Calculated properties

| Crystal | Space group | Functional | Calculated direct gap E_g^dir [eV] | Calculated density [g/cm³] |
|---|---|---|---|---|
| CuMnRhO4 | No. 74 | HSE06+D3 | 1.05 | 6.59 |